Calculated properties

the aqueous cleavage of the B-O bond of B(OH)2-OSi(OH)3 (a cluster model of borosilicate glass) by water (helped by NH3) (3 further explicit waters, etchant at 1 mol/L, associative path) was studied in ωB97M-V/SMD//B3LYP-D4 (remark: this method missed its lab check), where its ΔG‡ at 25 °C (maximum rise in G from the reactants or any prior minimum) equals 40.8 kJ mol⁻¹, its log10 of the per-bond transition state theory rate in s⁻¹ at 25 °C in 1 M etchant equals 5.6 and its log_10 of the per-bond second-order Eyring rate constant (M⁻¹ s⁻¹) at 25 °C in the dilute limit equals 5.6.
*CH3CH2CH → *CH3CH2C + *H over Mo(321) was studied in harmonic transition-state theory on optB88-vdW//rev-vdW-DF2 (remark: the same calculation in rev-vdW-DF2 missed its lab check on barriers), where its base-10 logarithm of the forward reaction rate constant in s⁻¹ at 200 °C equals 10.1, its base-10 logarithm of the forward reaction rate constant in s⁻¹ at 300 °C equals 10.6, its base-10 logarithm of the forward reaction rate constant in s⁻¹ at 400 °C equals 10.9 and its lg(k_rev/s⁻¹) at 300 °C, site-normalised, unit coverages equals 3.1.
wurtzite GaN doped with 16.7% In on the cation sites (zero external stress, random alloy modelled by one Ga40In8N48 SQS) was studied in r²SCAN (remark: not checked against measurements), where its electromechanical coupling factor kt² equals 1.9 %.
fcc Cu(100) with 7.8 nm⁻² of Al, randomly deposited and then annealed (average of 2 samples, 102 Å² surface supercell) was studied in PBEsol + Boltzmann transport (remark: the same calculation in r2SCAN missed its lab check; the added atoms have clustered), where its 1 − p, with p the Fuchs specularity parameter (0 for specular reflection) equals 0.755 and its slope of film resistivity versus inverse thickness per surface, thick-film limit equals 8.66 μΩ cm nm.
Within r2SCAN+rVV10//rev-vdW-DF2, the reaction (Cp)* → cyclo[CCHCHCHCH]* + H* on Si-terminated CoSi2(111) precovered with 2.0 Co(Cp) per nm² (in-plane cell area 1.49 nm²) (remark: not checked against measurements) is found to have an energy of reaction with all species adsorbed separately of -0.46 eV.
the wet-etch step in which aqueous OH⁻ and N(CH3)4⁺ together break the Si-Ge bond of the SiGe model SiH2(GeH3)-GeH3 (with 3 extra water molecules treated explicitly, 1 mol L⁻¹ preassembled etchant, via an associative pathway) was studied in PBE0-D3(BJ)/SMD//B3LYP-D4 (remark: this method missed its lab check; the change with temperature is unreliable; a structure keeps a stray imaginary mode; the vibrations don't confirm a saddle; ωB97M-V's barriers for Ge and SiGe are far above those from measured etch rates), where its log10 of the per-bond transition state theory rate in s⁻¹ at 80 °C with 1 M preformed etchant complex equals 3.8.
A Si dangling bond (backed by three Si, a centre of the Pb family) near the interface of Si2N2O layer on Si(001) (0.8 Å into the Si from interface 1, total charge 0, reaction: Si• + HF → Si-F + H) was studied in r2SCAN+rVV10 (remark: one path at one site in one model; the released atom ends up bonded, not free; an end point may not be fully relaxed; not checked against measurements), where its ETS − EFS equals 1.81 eV.
The etch step (*O)3SiF + HF(g) + HF(g) → (*O)2SiF2 + *OH + HF(g) (HF breaking the Si-O back bond, with a second HF as the proton's relay) on amorphous SiO2 with a free OH density of 1.4 nm⁻² (cleavage of the 1.66 Å bond of the Si initially coordinated by F at 1.58 Å and O at 1.62, 1.64 and 1.66 Å, cell area 1.45 nm²) was studied in r2SCAN+rVV10 (remark: this method missed its lab check on barriers; a lower adsorbed state, with the proton already passed, may exist; one patch of a glass that a learned potential made; one site of one small amorphous model; the surface is metastable, as it has a lower form), where its activation energy from the adsorbed state equals 0.94 eV.
Within DLPNO-CCSD(T)/CBS//B3LYP-D4 plus ωB97M-V/SMD solvation, the reaction NH2OH + Si(OH)3(NH2) → NH3 + Si(OH)3(ONH2) in aqueous solution (1 M undissociated species in pure water, implicit solvent only) (remark: checked against only a few measurements) is found to have a free-energy change ΔG from reactants to products at 25 °C of -32.0 kJ mol⁻¹.
MoPt2Si3 (Pmc21) (r2SCAN structure, axes a < c < b) was studied in r2SCAN+SOC, where its ballistic conductance per unit area across the (001) plane equals 0.334 ×10¹⁵ S/m², its ballistic conductance per unit area across the (100) plane equals 0.314 ×10¹⁵ S/m², its ballistic conductance per unit area across the (010) plane equals 0.183 ×10¹⁵ S/m², its ballistic conductance per unit area across the (110) plane equals 0.301 ×10¹⁵ S/m², its ballistic conductance per unit area across the (101) plane equals 0.344 ×10¹⁵ S/m² and its ballistic conductance per unit area across the (011) plane equals 0.295 ×10¹⁵ S/m².
Within r²SCAN, Te on O's site in monoclinic ZrO2 (P21/c) (on the O site with 3 Zr neighbours at a mean 2.09 Å, net spin 1 μB at charge +3 and 0 μB at charge +2, in a metastable form at charge +3) (remark: it has rearranged away from the named sites; one charge is never the lowest (negative U); the host also self-traps holes; such energies were too low in their lab check) is found to have a photon energy of vertical emission on hole capture at charge +2, if radiative of 0.49 eV and a Franck-Condon photoionization energy for hole release from charge +3 of 2.16 eV.
Within r2SCAN+rVV10, the reaction Ga-O + H2 → Ga-H + H-O of one molecule with one Ga-O bond in amorphous InGaZnO4 (at one 2.01 Å bond picked as typical, with the attacked Ga bonded to 5 O, and the leaving O to 2 Ga and 2 Zn at angles of 89°, 106° and 126° to the bond, in the product) (remark: a learned potential made the glass; other bonds change too; reducing the cations instead may be far more favourable) is found to have a Bader charge on the attacked Ga atom of 1.78 e, a Bader charge of the leaving oxygen of -1.27 e, a QTAIM charge of the molecule's attacking H atom of -0.43 e and a net Bader charge on the transferring H of 0.55 e.